Within DFT-PBE, Sc4C3N [Pm-3m] (remark: doubtful: it includes the strain energy of another functional's geometry) is found to have a formation energy of -0.6 eV per atom.